DFT results

1. Ag5CdAl2 [Pmm2]: DFT (PBEsol) energy of formation -0.09 eV/atom
2. Ba₂CdHgO₄ (barium cadmium mercury oxide) [Pmn2₁]: TPSS (remark: doubtful: it includes the strain energy of another functional's geometry) energy of formation -1.66 eV/atom
3. TaMnAl10 [P312]: PET-OMat-S (machine-learned potential) energy of formation -0.14 eV/atom
4. Na₂Zn₂CS [P4mm]: SevenNet-l3i5 (machine-learned potential) energy of formation -0.07 eV/atom
5. Ba₂ZrTiO₆ (barium zirconium titanium oxide) [P4/mmm]: DFT (PBE) energy of formation -3.18 eV/atom
6. AlBSb₂ [Amm2]: PBE+D3(BJ) energy of formation 0.67 eV/atom
7. TaMoN₂ (tantalum molybdenum nitride) [P6̄m2]: DFT-LDA (remark: doubtful: it includes the strain energy of another functional's geometry) energy of formation -1.08 eV/atom
8. NaSbTe₂ [P4/mmm]: BLYP energy of formation -0.41 eV/atom
9. intermetallic Hf₆Ni₇Ga₁₆ [Fm3̄m]: DFT (PBE) energy of formation -0.45 eV/atom
10. hafnium(IV) selenide [P2₁/c]: PBE+D3(BJ) energy of formation -1.22 eV/atom
11. InAlPAs [P3m1]: r2SCAN meta-GGA energy of formation -0.49 eV/atom
12. LuIr3B2 [P6/mmm]: MACE-MPA-0 (machine-learned potential) energy of formation -0.70 eV/atom
13. zinc-blende aluminium antimonide: MACE-MPA-0 (machine-learned potential) energy of formation -0.17 eV/atom; vs lab value: formation enthalpy = -12.44 kcal/mol (sphalerite, 298 K, extrapolated from 800 K with constant ΔCp, solid-electrolyte emf)
14. SnPb₃TeSe₃ [Cm]: DFT (PBEsol) energy of formation -0.46 eV/atom
15. intermetallic CoPd [Pm3̄m]: DFT (PBE) energy of formation 0.18 eV/atom
16. MgPbSn₂O₆ (magnesium lead tin oxide) [R3]: DFT-LDA energy of formation -1.88 eV/atom